{"compound": "Hf4TaRu5", "space_group": "P4/mmm", "method": "DFT-r2SCAN", "C11 [GPa]": 371, "C12 [GPa]": 151, "C13 [GPa]": 135, "C33 [GPa]": 389, "C44 [GPa]": 87.5, "C66 [GPa]": 87.7}
{"compound": "BaMgSbF", "space_group": "P4/nmm", "method": "r2SCAN+rVV10", "C11 [GPa]": 94.9, "C12 [GPa]": 18.2, "C13 [GPa]": 32.5, "C33 [GPa]": 51.4, "C44 [GPa]": 32.8, "C66 [GPa]": 25.2}
{"compound": "BiMnO(PO4)", "space_group": "P21/c", "method": "r2SCAN+U", "C44 [GPa]": 49.0, "C55 [GPa]": 53.0, "C66 [GPa]": 27.7, "C15 [GPa]": -1.3, "C25 [GPa]": -2.7, "C35 [GPa]": -11.4}
{"compound": "YCoAl2", "space_group": "Cmcm", "method": "DFT-r2SCAN", "C44 [GPa]": 59.2, "C55 [GPa]": 97.1, "C66 [GPa]": 37.8}
{"compound": "La3PtO7", "space_group": "Cmcm", "method": "DFT-r2SCAN", "C44 [GPa]": 36.1, "C55 [GPa]": 71.0, "C66 [GPa]": 60.6}
{"compound": "SrSn2F6", "space_group": "C2/c", "method": "DFT-r2SCAN", "remark": "elastically unstable", "C11 [GPa]": 45.9, "C12 [GPa]": 27.8, "C13 [GPa]": 12.8, "C22 [GPa]": 63.9, "C23 [GPa]": 16.2, "C33 [GPa]": 25.9}
{"compound": "Ba2Pd6PtSb", "space_group": "C2/m", "method": "DFT-r2SCAN", "C46 [GPa]": -7.5}
{"compound": "C6H2Ag2N2O4", "space_group": "P4_3", "method": "r2SCAN+rVV10", "C16 [GPa]": -0.2}
{"compound": "Rh6Zn5Si", "space_group": "Immm", "method": "DFT-r2SCAN", "C11 [GPa]": 341, "C12 [GPa]": 158, "C13 [GPa]": 122, "C22 [GPa]": 290, "C23 [GPa]": 161, "C33 [GPa]": 336}
{"compound": "Co7Al12", "space_group": "P-1", "method": "DFT-r2SCAN", "C44 [GPa]": 102, "C55 [GPa]": 103, "C66 [GPa]": 106, "C14 [GPa]": 5.6, "C15 [GPa]": 5.6, "C16 [GPa]": 0.9}
{"compound": "ZnInGaTe2S2", "space_group": "C2", "method": "r2SCAN+rVV10", "C11 [GPa]": 92.6, "C12 [GPa]": 32.5, "C13 [GPa]": 14.2, "C22 [GPa]": 51.9, "C23 [GPa]": 31.5, "C33 [GPa]": 66.4}
{"compound": "MgW4O12", "space_group": "P1", "method": "r2SCAN+U", "C44 [GPa]": 51.0, "C55 [GPa]": 59.6, "C66 [GPa]": 107, "C14 [GPa]": -7.4, "C15 [GPa]": -1.6, "C16 [GPa]": -2.5}
{"compound": "C16H14OS", "space_group": "Pc", "method": "r2SCAN+rVV10", "C44 [GPa]": 6.5, "C55 [GPa]": 4.8, "C66 [GPa]": 1.6, "C15 [GPa]": 2.6, "C25 [GPa]": -0.6, "C35 [GPa]": 1.0}
{"compound": "KBi(SO4)Cl2", "space_group": "P2_12_12_1", "method": "DFT-r2SCAN", "C11 [GPa]": 76.3, "C12 [GPa]": 14.4, "C13 [GPa]": 12.0, "C22 [GPa]": 28.3, "C23 [GPa]": 14.9, "C33 [GPa]": 36.1}
{"compound": "Y3Ag2Ga4", "space_group": "C2/m", "method": "DFT-r2SCAN", "C11 [GPa]": 149, "C12 [GPa]": 55.1, "C13 [GPa]": 41.3, "C22 [GPa]": 164, "C23 [GPa]": 51.7, "C33 [GPa]": 143}
{"compound": "Cu5Ge2S7", "space_group": "C2", "method": "DFT-r2SCAN", "C44 [GPa]": 50.3, "C55 [GPa]": 31.5, "C66 [GPa]": 50.8, "C15 [GPa]": -13.5, "C25 [GPa]": 0.1, "C35 [GPa]": 12.0}
{"compound": "C12H8FN3", "space_group": "P-1", "method": "r2SCAN+rVV10", "C45 [GPa]": 0.3, "C46 [GPa]": 0.1, "C56 [GPa]": 1.4}
{"compound": "ZrSnF6", "space_group": "P2/c", "method": "r2SCAN+rVV10", "C46 [GPa]": -2.1}
{"compound": "kesterite Ag2ZnSnTe4", "method": "r2SCAN+rVV10", "C16 [GPa]": 0.4}
{"compound": "GdCo2Si2", "space_group": "I4/mmm", "method": "DFT-r2SCAN", "C11 [GPa]": 274, "C12 [GPa]": 101, "C13 [GPa]": 95.4, "C33 [GPa]": 233, "C44 [GPa]": 125, "C66 [GPa]": 130}
{"compound": "Sr2RhPdN", "space_group": "P4/mmm", "method": "DFT-r2SCAN", "C11 [GPa]": 112, "C12 [GPa]": 28.9, "C13 [GPa]": 36.5, "C33 [GPa]": 318, "C44 [GPa]": 20.3, "C66 [GPa]": 24.8}
{"compound": "Sr3LaMn2W2O12", "space_group": "P1", "method": "r2SCAN+U", "C24 [GPa]": 7.9, "C25 [GPa]": -4.2, "C26 [GPa]": 2.8, "C34 [GPa]": 3.4, "C35 [GPa]": 2.8, "C36 [GPa]": -1.2}
{"compound": "Hf4NbN5", "space_group": "I4/m", "method": "DFT-r2SCAN", "C11 [GPa]": 570, "C12 [GPa]": 170, "C13 [GPa]": 119, "C33 [GPa]": 624, "C44 [GPa]": 128, "C66 [GPa]": 149}
{"compound": "CsBeH3", "space_group": "C2/m", "method": "DFT-r2SCAN", "C11 [GPa]": 28.4, "C12 [GPa]": 7.8, "C13 [GPa]": 8.5, "C22 [GPa]": 29.3, "C23 [GPa]": 7.6, "C33 [GPa]": 17.9}
{"compound": "TlNbO4", "space_group": "P2/c", "method": "DFT-r2SCAN", "C11 [GPa]": 232, "C12 [GPa]": 122, "C13 [GPa]": 137, "C22 [GPa]": 181, "C23 [GPa]": 101, "C33 [GPa]": 242}
{"compound": "Ti4Cu2In5", "space_group": "P2/m", "method": "DFT-r2SCAN", "C11 [GPa]": 171, "C12 [GPa]": 61.7, "C13 [GPa]": 58.4, "C22 [GPa]": 170, "C23 [GPa]": 65.9, "C33 [GPa]": 186}
{"compound": "Ag5(BF4)2F4", "space_group": "P-1", "method": "DFT-r2SCAN", "C24 [GPa]": -0.3, "C25 [GPa]": -2.9, "C26 [GPa]": 9.7, "C34 [GPa]": 4.9, "C35 [GPa]": 2.3, "C36 [GPa]": 7.5}
{"compound": "Sr2ScTaS6", "space_group": "P2_1/c", "method": "DFT-r2SCAN", "C11 [GPa]": 105, "C12 [GPa]": 61.1, "C13 [GPa]": 44.8, "C22 [GPa]": 132, "C23 [GPa]": 44.2, "C33 [GPa]": 149}
{"compound": "TiO2-B", "method": "DFT-r2SCAN", "C44 [GPa]": 59.5, "C55 [GPa]": 53.1, "C66 [GPa]": 53.3, "C15 [GPa]": 0.9, "C25 [GPa]": -8.1, "C35 [GPa]": 0.0}
{"compound": "EuRhIn", "space_group": "Pnma", "method": "DFT-r2SCAN", "C44 [GPa]": 33.6, "C55 [GPa]": 27.2, "C66 [GPa]": 26.2}
{"compound": "La6IrGa2", "space_group": "Amm2", "method": "DFT-r2SCAN", "C11 [GPa]": 76.1, "C12 [GPa]": 37.2, "C13 [GPa]": 41.0, "C22 [GPa]": 58.4, "C23 [GPa]": 49.3, "C33 [GPa]": 66.9}
{"compound": "TiPt2Cu", "space_group": "I4/mmm", "method": "DFT-r2SCAN", "C11 [GPa]": 303, "C12 [GPa]": 192, "C13 [GPa]": 186, "C33 [GPa]": 312, "C44 [GPa]": 117, "C66 [GPa]": 159}